Simulation summary

MoMg2O5 in Cmcm, orthorhombic | DFT (LDA) (remark: doubtful: it includes the strain energy of another functional's geometry) | formation energy from the elements: -2.7 eV/atom
ordered Cd0.8Zn0.2Se in R-3m, rhombohedral | DFT-PBEsol | formation energy from the elements: -0.4 eV/atom
Ca2HgNSb in P4/mmm | DFT-PBEsol | formation energy from the elements: -0.7 eV/atom
KTlRb2H4 in Cmmm, orthorhombic | DFT-PBEsol | formation energy from the elements: 0.0 eV/atom
AgAuLiLa in R3m, rhombohedral | DFT-r2SCAN | formation energy from the elements: -0.4 eV/atom
CuZr4Sc in P4/mmm, tetragonal | rVV10 | formation energy from the elements: -0.1 eV/atom
BaPdLiIn in R3m | PET-MAD-S 1.6 (machine-learned potential) | formation energy from the elements: -0.5 eV/atom
Hg2CdMg3Se2Te4 in P1, triclinic | DFT-r2SCAN | formation energy from the elements: -0.8 eV/atom
CaKBN2 in I-4m2, tetragonal | PET-OMAD-S (machine-learned potential) | formation energy from the elements: -0.8 eV/atom
post-perovskite calcium tin oxide | DFT-HSE06 | formation energy from the elements: -2.3 eV/atom
NiCu2Al in P4/mmm | DFT-r2SCAN | formation energy from the elements: -0.3 eV/atom
AlAg6Mg in P4/mmm, tetragonal | DFT-HSE06 (remark: doubtful: it includes the strain energy of another functional's geometry) | formation energy from the elements: -0.1 eV/atom
CsRbI2O6 in Pm, monoclinic | DFT (LDA) | formation energy from the elements: -1.0 eV/atom
TiZrHfTeO5 in P1, triclinic | BEEF-vdW | formation energy from the elements: -2.8 eV/atom
LaBaBS4 in C2/m, monoclinic | DFT-PBEsol | formation energy from the elements: -1.6 eV/atom
Sc3Ag2Zn3 in P-62m | TM (remark: doubtful: it includes the strain energy of another functional's geometry) | formation energy from the elements: -0.1 eV/atom
Ca2Ga4SO7 in R3m | DFT-r2SCAN | formation energy from the elements: -2.1 eV/atom
ZrHfGe2O8 in I-4m2, tetragonal | r2SCAN+D3(BJ) (remark: doubtful: it includes the strain energy of another functional's geometry) | formation energy from the elements: -2.8 eV/atom
SnGe3Si2N8 in R-3m, rhombohedral | MS0 | formation energy from the elements: -0.2 eV/atom
scandium(III) selenide in R-3c, rhombohedral | AM05 | formation energy from the elements: -1.7 eV/atom
Ba3OSe2 in P-3m1, trigonal | MACE-MPA-0 (machine-learned potential) | formation energy from the elements: -2.1 eV/atom
Sc2SeP in P63/mmc, hexagonal | DFT-r2SCAN | formation energy from the elements: -1.9 eV/atom
Zr2SiGeO8 in I-4m2, tetragonal | DFT-PBEsol | formation energy from the elements: -2.9 eV/atom
Au3SbSeTe3 in R3m, rhombohedral | DFT-HSE06 | formation energy from the elements: 0.1 eV/atom